Simulation summary

According to MACE-MPA-0+D3(BJ) (machine-learned potential), monoclinic Ca<sub>6</sub>Si<sub>2</sub>SO [C2/m] has a Debye temperature (elastic) of 369.0 K.
At the MACE-MPA-0 (machine-learned potential) level, Sr2IrIn2 [C2/m] shows a Debye temperature (elastic) of 161.9 K.
At the DFT-HSE06 level, MgScGaSe4 [P222] shows a Debye temperature (elastic) of 198.8 K.
At the PET-OMat-S (machine-learned potential) level, orthorhombic Al<sub>3</sub>Ni<sub>3</sub>Fe<sub>2</sub> [Amm2] shows a Debye temperature (elastic) of 461.0 K.
At the MACE-MPA-0 (machine-learned potential) level, Sc4TaP4N [Immm] shows a Debye temperature (elastic) of 527.1 K.
At the DFT-PBEsol level, monoclinic V<sub>2</sub>HfO<sub>6</sub> [C2/m] shows a Debye temperature (elastic) of 379.1 K.
According to MACE-MPA-0 (machine-learned potential), orthorhombic PdNi<sub>3</sub>PtLa [Imma] has a Debye temperature (elastic) of 302.8 K.
At the DFT-PBEsol level, rhombohedral GaPd<sub>2</sub>La [R-3m] shows a Debye temperature (elastic) of 234.6 K.
At the DFT (LDA) level, cubic Ge<sub>5</sub>Sb<sub>3</sub> [Pm-3m] (remark: doubtful) shows a Debye temperature (elastic) of 270.9 K.
According to PET-OMat-S (machine-learned potential), orthorhombic Fe<sub>2</sub>CsSbP [Cmcm] has a Debye temperature (elastic) of 215.2 K.
At the rigid-ion Morse (force field) level, rhombohedral Ba<sub>3</sub>SiGe<sub>2</sub>O<sub>9</sub> [R-3m] shows a Debye temperature (elastic) of 477.8 K.
At the DFT-PBEsol level, MgIn2 [C2/c] shows a Debye temperature (elastic) of 187.3 K.